DFT results

1. hexagonal KPZn (P6₃/mmc), biaxially strained by +1% in the (0001) plane: PET-OMat-S+D3(BJ) (machine-learned potential) E_strained − E_unstrained 2.225 meV/atom, ⟨σ∥⟩ (tension positive) 1.508 GPa
2. tetragonal HfO₂ (P4₂/nmc), -0.5% uniaxial strain parallel to [001]: DFT-PBE E_strained − E_unstrained 0.303 meV/atom, stress along the uniaxial loading direction (positive for tension) -1.372 GPa
3. Ru2GeSi (P21), -3% biaxial strain in the (001) plane: DFT-PBEsol E_strained − E_unstrained 22.99 meV/atom, ⟨σ∥⟩ (tension positive) -9.277 GPa
4. monoclinic ordered Ge₀.₈Si₀.₂ (C2/m), biaxially strained by -1.6% in the (100) plane: PET-OMat-S (machine-learned potential) E_strained − E_unstrained 5.504 meV/atom, ⟨σ∥⟩ (tension positive) -2.421 GPa
5. orthorhombic CuMg₂ (Fddd), -2% uniaxial strain parallel to [010]: EAM (force field) (remark: doubtful: it relaxed to a cell whose proportions differ from the given one's by over 8%) E_strained − E_unstrained 1.336 meV/atom, stress along the uniaxial loading direction (positive for tension) -1.106 GPa
6. monoclinic ordered In₀.₅GaAl₀.₅O₃ (Cm), biaxially strained by +1.6% in the (001) plane: SevenNet-l3i5 (machine-learned potential) E_strained − E_unstrained 4.341 meV/atom, ⟨σ∥⟩ (tension positive) 3.750 GPa
7. rhombohedral AlInO₃ (R3m), ε_biax = -3% in the (112̄0) plane, all other strains zero: MACE-MPA-0 (machine-learned potential) E_strained − E_unstrained 27.69 meV/atom, ⟨σ∥⟩ (tension positive) -14.09 GPa
8. delafossite AgInO₂, biaxially strained by -0.5% in the (0001) plane: DFT-PBEsol E_strained − E_unstrained 0.520 meV/atom, ⟨σ∥⟩ (tension positive) -0.990 GPa
9. shandite (Ni₃Pb₂S₂), ε_biax = +3% in the (0001) plane, all other strains zero: DFT (LDA) E_strained − E_unstrained 17.30 meV/atom, ⟨σ∥⟩ (tension positive) 5.032 GPa
10. Föppl-structure LiO, +1.6% strain along the [112̄0] axis, no transverse cell relaxation: DFT-PBE E_strained − E_unstrained 0.748 meV/atom, stress along the uniaxial loading direction (positive for tension) 2.487 GPa
11. sinoite (N₂OSi₂), +2% uniaxial strain parallel to [001]: PBEsol+D3(BJ) E_strained − E_unstrained 4.327 meV/atom, stress along the uniaxial loading direction (positive for tension) 5.933 GPa
12. rhombohedral Cd₅S₆Zn (R3), biaxially strained by -3% in the (0001) plane: DFT-PBEsol (remark: doubtful) E_strained − E_unstrained 14.80 meV/atom
13. hexagonal Be₂C₂TaV (P6̄m2), biaxially strained by +1.5% in the (101̄0) plane: PET-OMat-S (machine-learned potential) E_strained − E_unstrained 6.313 meV/atom, ⟨σ∥⟩ (tension positive) 7.492 GPa
14. monoclinic Ge₃IrPd₃Pt₂ (Pm), biaxially strained by +3% in the (010) plane: PET-OMat-S (machine-learned potential) E_strained − E_unstrained 11.06 meV/atom, ⟨σ∥⟩ (tension positive) 3.147 GPa
15. rhombohedral Al₂NP (R3m), biaxially strained by -0.75% in the (0001) plane: DFT-PBE E_strained − E_unstrained 1.281 meV/atom, ⟨σ∥⟩ (tension positive) -1.680 GPa
16. orthorhombic Ba₃O₉SnTi₂ (Cmmm), biaxially strained by -1% in the (001) plane: rigid-ion Morse (force field) E_strained − E_unstrained 2.093 meV/atom, ⟨σ∥⟩ (tension positive) -2.586 GPa
17. orthorhombic ordered Mg₀.₅Zn₀.₅O (Pmc2₁), +1.6% strain along the [100] axis, no transverse cell relaxation: DFT-r2SCAN E_strained − E_unstrained 1.827 meV/atom, stress along the uniaxial loading direction (positive for tension) 3.237 GPa
18. rhombohedral C₃Ge₂Si₃Sn₂ (R3m), biaxially strained by -2% in the (0001) plane: DFT (LDA) E_strained − E_unstrained 9.993 meV/atom, ⟨σ∥⟩ (tension positive) -5.197 GPa
19. orthorhombic Co₄Fe₅Ni (Cmmm), biaxially strained by +1.6% in the (001) plane: PET-OMat-S (machine-learned potential) E_strained − E_unstrained 1.391 meV/atom, ⟨σ∥⟩ (tension positive) 1.245 GPa
20. MoS₃Se₃W₂, 2D form, under an in-plane biaxial strain of +3%: PET-MAD-S 1.6 (machine-learned potential) E_strained − E_unstrained 26.67 meV/atom, mean in-plane stress (σxx + σyy)/2 (negative in compression) 4.364 N/m
21. Se₂Te₂TiV, 2D form, under an in-plane biaxial strain of -2%: PET-OMat-S (machine-learned potential) E_strained − E_unstrained 5.899 meV/atom, mean in-plane stress (σxx + σyy)/2 (negative in compression) -1.333 N/m
22. Ag2InGaTe4 (Ama2), +2% biaxial strain in the (001) plane: PET-OMAD-S (machine-learned potential) E_strained − E_unstrained 2.793 meV/atom, ⟨σ∥⟩ (tension positive) 0.667 GPa
23. monoclinic ordered Sn₀.₂Ge₀.₈S₀.₂Se₀.₈ (C2/m), ε_biax = +1.5% in the (001) plane, all other strains zero: rev-vdW-DF2 E_strained − E_unstrained 4.410 meV/atom, ⟨σ∥⟩ (tension positive) 1.942 GPa
24. tetragonal AsLu₂O₈P (I4̄m2), biaxially strained by +0.8% in the (100) plane: DFT-PBEsol E_strained − E_unstrained 1.568 meV/atom, ⟨σ∥⟩ (tension positive) 2.986 GPa